compound & case & functional & remark & isotropic Ga-69 hyperfine coupling constant of the atom with the largest spin density, charge state +2 [MHz] \\
\hline
an O vacancy with added H near the interface of amorphous SiO2 on amorphous InGaZnO4 & 1.3 Å into the amorphous InGaZnO4 from interface 1 & HSE06 & one site in one model; the passivant doesn't stay bonded at the defect; this method missed its lab check & 1994.3 \\
nitrogen vacancy near the SiO$_2$/GaN(1$\bar{1}$00) interface & in GaN, 3.4 Å from interface 2, bonded to 4 Ga atoms & HSE06 & one site in one model; this method missed its lab check & 166.8 \\